At the DFT (r2SCAN) level, substitutional P at an Al site of the coincidence interface joining Al-terminated θ-phase CuAl2(001) to N-terminated WC-structured TaN(0001) (solute at its lowest-energy site, one per 1.08 nm², with TaN strained 0.1% and -3.7% to fit a 3:15 surface-cell match at 15° rotation) (remark: an idealized interface, with no sites tried inside the TaN) shows a r_min(P–Al) measured from the solute of 2.33 angstrom, a r_min(P–Cu) measured from the solute of 2.35 angstrom, a net Bader charge of the P solute of -1.41 e and a V_Vor(P solute) of 13.4 Å3.